{"formula": "amorphous SiO2 slab bearing 4.1 OH per square nanometer of surface", "case": "band of the antisymmetric C-H stretch of CH3 bonded to N (mixed with the symmetric C-H stretch of CH3 bonded to C; the lower in wavenumber of 2 such; one mode per cell) at the reacting site after the step O-H* + (O)2Hf(NEtMe)2* → (O)3Hf(NEtMe)* + HNEtMe (earlier: Hf(NEtMe)4 binds at O-H and loses NEtMe as HNEtMe, then the grafted group loses NEtMe as HNEtMe to another O-H), cell area 1.5 nm²", "xc": "DFT (PBEsol)", "remark": "one small patch, and a learned potential made the glass; the product may have lower forms", "mean length of the stretching bonds [Å]": 1.108}